DFT results

When ordered Cs0.5Na0.5InO (space group Cm, no. 8) is calculated with MACE-MPA-0 (machine-learned potential), the bulk modulus is 23 GPa. We ran PET-OMat-S (machine-learned potential) on Mg6LaSc (space group P4/mmm) and found that its bulk modulus is 37 GPa. When Ti2Co3Al (space group R-3m, no. 166) is calculated with PET-OMat-S (machine-learned potential), the bulk modulus is 171 GPa. We ran DFT-HSE06 on ZnIn3AsS4 (space group P1, no. 1) and found that its bulk modulus is 32 GPa. When Mg2Cu2SnSb (space group P-4m2, no. 115) is calculated with DFT-PBEsol, the bulk modulus is 74 GPa. When NaPd2 (space group Fd-3m, no. 227) is calculated with HISS, the bulk modulus is 80 GPa. We ran DFT-PBEsol on BaCuSn (space group P-6m2, no. 187) and found that its bulk modulus is 45 GPa. When Na2SnZrSeS3 (space group Pm, no. 6) is calculated with DFT-PBEsol, the bulk modulus is 43 GPa.